Computed values

| crystal | case | theory | remark | vibrational frequency in the harmonic approximation [cm^-1] |
|---|---|---|---|---|
| (101) surface of α-cristobalite SiO2 with 4.9 Q³ silanols/nm² | band of the scissor of NH2 bonded to Hf (one mode per cell) at the reacting site after the step O-HfBr3* + NH3 → O-HfBr2(NH2)* + HBr (earlier: HfBr4 binds at O-H and loses Br as HBr), lateral cell size 1.6 nm² | DFT-PBEsol | such values missed their lab check in r2SCAN+rVV10; another conformer than in r2SCAN+rVV10; the product may have lower forms | 1463 |